Calculated properties

According to r²SCAN, Ba2LuRhO6 [Fm-3m, No. 225] has an energy of formation of -2.58 eV/atom.

According to r2SCAN+rVV10, C5H11Cl2NO2PtS [P1, No. 1] has an electron mass (at 5° from the normal to the ab plane) of 5.2 m_e and an electron mass (at 5° from b) of 24 m_e.

According to r2SCAN+rVV10, KPuSe4 [P4/nbm, No. 125] has an energy above hull of 6 meV/atom, a cohesive energy of 3.82 eV/atom, a density of 6.10 g/cm³ and a formation energy with spin-orbit coupling of -1.233 eV/atom.

According to r2SCAN+U, SrMn(AsO4)2 [C2/m, No. 12] has a hole mass (along b) of 2.6 m_e, a hole mass (at 17° from [10−1]) of 6.3 m_e and a hole mass (at 21° from [101]) of 17 m_e.

According to r2SCAN+rVV10, Sr3Pt4Sb4 [Immm, No. 71] has a colour CIELAB (L*) of 69, a colour CIELAB (a*) of -1, a colour CIELAB (b*) of 6 and a colour CIELAB (C*) of 6.

According to r²SCAN, Ca2CoC4 [Ibam, No. 72] has an electrons per atom (filled shells, Co 3d) of 7.8, a band centre from the Fermi level (filled shells, Co 3d) of -1.77 eV, an electrons per atom (filled shells, C 2p) of 3.4 and a band centre from the Fermi level (filled shells, C 2p) of -4.55 eV.

According to r2SCAN+U+rVV10, CsIn2TiI6 [Cm, No. 8] has an energy above hull of 27 meV/atom, a density of 4.89 g/cm³ and a formation energy with spin-orbit coupling of -0.923 eV/atom.

According to r²SCAN, MgRh2Zn2Ga2 [R-3m, No. 166] has a field gradient Vzz (Zn) of -4.03 ×10²¹ V/m², a field gradient's asymmetry (Zn) of 0.00, a quadrupole coupling size (Zn) of 11.9 MHz, a highest NQR line (Zn) of 3.56 MHz, a field gradient Vzz (Ga) of 9.60 ×10²¹ V/m² and a field gradient's asymmetry (Ga) of 0.00.

According to r²SCAN, ScNbRu2 [P4/mmm] has an electrons per atom (filled shells, Sc 3d) of 1.8, a band centre from the Fermi level (filled shells, Sc 3d) of -2.50 eV, an electrons per atom (filled shells, Nb 4d) of 4.0, a band centre from the Fermi level (filled shells, Nb 4d) of -3.43 eV, an electrons per atom (filled shells, Ru 4d) of 7.4 and a band centre from the Fermi level (filled shells, Ru 4d) of -2.90 eV.

At the r²SCAN level, ErVO4 [I41/amd] shows an electrons per atom (filled shells, Er 5d) of 1.1, a band centre from the valence band top (filled shells, Er 5d) of -2.65 eV, an electrons per atom (filled shells, V 3d) of 2.9, a band centre from the valence band top (filled shells, V 3d) of -3.05 eV, an electrons per atom (filled shells, O 2p) of 4.8 and a band centre from the valence band top (filled shells, O 2p) of -1.98 eV.

At the r²SCAN level, ordered Ba0.5Sr0.5In2 [Imm2, No. 44] shows a unscreened plasma energy of free electrons of 2.36 eV, a least unscreened plasma energy over polarisations of 1.98 eV, a lowest plasmon of 10.62 eV, a sunlight absorbed by an opaque piece of 42 %, a daylight through a 10 nm film of 14 % and a width of hyperbolic range of 0.00 eV.

At the r²SCAN level, Hf3PtCu2Zn3 [P-62m, No. 189] shows an interband ε2 (3 eV) of 9.1 and an interband ε2 (5 eV) of 9.4.

According to r²SCAN, Ba8RhPdAu2 [P2/m, No. 10] has an energy of formation of -0.47 eV/atom.

According to r2SCAN+rVV10, Ba3GeSe5 [Pnma] has an energy above hull of 3 meV/atom, a cohesive energy of 4.47 eV/atom and a density of 5.27 g/cm³.

According to r2SCAN+rVV10, RbNpSe2 [R-3m, No. 166] has an electron density of states mass of 0.85 m_e, an effective density of conduction states at 300 K of 2e+19 per cm³, a distance to the next conduction band of its spin of 0.50 eV, a distance to the conduction bottom of the other spin of 0.48 eV, a hole mass of 1.1 m_e and a hole density of states mass of 0.70 m_e.

According to r2SCAN+rVV10, Li3IBr2 [Cc, No. 9] has a hole mass (at 6° from c) of 1.1 m_e, a hole mass (at 6° from the normal to the bc plane) of 11 m_e and a hole mass (along b) of 47 m_e.

According to r²SCAN, Zr2Ni9Sb [P4/mmm, No. 123] has a field gradient Vzz (Zr) of 0.38 ×10²¹ V/m², a field gradient's asymmetry (Zr) of 0.00, a quadrupole coupling size (Zr) of 1.63 MHz, a highest NQR line (Zr) of 0.490 MHz, a field gradient Vzz (Sb) of 3.62 ×10²¹ V/m² and a field gradient's asymmetry (Sb) of 0.00.

At the r2SCAN+rVV10 level, NaAgZrCl6 [P-31c, No. 163] shows a field gradient Vzz (Zr) of -0.65 ×10²¹ V/m², a field gradient's asymmetry (Zr) of 0.00, a quadrupole coupling size (Zr) of 2.77 MHz, a highest NQR line (Zr) of 0.832 MHz, a field gradient Vzz (Cl) of -5.72 ×10²¹ V/m² and a field gradient's asymmetry (Cl) of 0.77.

According to r²SCAN, Ca8CuSn2 [C2/m] has a reflectance (450 nm) of 47 %, a reflectance (550 nm) of 47 %, a reflectance (633 nm) of 49 % and a reflectance (650 nm) of 49 %.

According to r²SCAN, CuIr2O6 [P321] has a volume of 10.1 Å³/atom.

According to r²SCAN, TcRh6Sn [P4/mmm, No. 123] has a mean interband ε2 from 800 to 2500 nm of 77.

According to r²SCAN, YSc3Rh [Pmmn, No. 59] has a field gradient Vzz (Y) of -4.81 ×10²¹ V/m², a field gradient's asymmetry (Y) of 0.37, a field gradient Vzz (Rh) of -15.5 ×10²¹ V/m² and a field gradient's asymmetry (Rh) of 0.92.

At the r²SCAN level, BaSrAuGe2Si [Fmmm] shows a theoretical band gap with spin-orbit coupling of 0.00 eV.

At the HSE level, GdTbZn2As2O2 [P4mm, No. 99] (remark: 4f levels left out) shows a theoretical least direct gap of 1.76 eV.